{"compound": "Ge2SeS", "space_group": "R3m", "method": "r2SCAN, averaged at 300 K, over all directions", "average hole effective mass [mₑ]": 0.16}
{"compound": "NiO2", "space_group": "Fd-3m", "method": "r2SCAN+U+rVV10, without spin-orbit coupling, averaged at 300 K, over all directions", "average hole effective mass [mₑ]": 6.19}
{"compound": "MgZn4InAlO8", "space_group": "Pm, monoclinic", "method": "r2SCAN, averaged at 300 K, over all directions", "average hole effective mass [mₑ]": 1.98}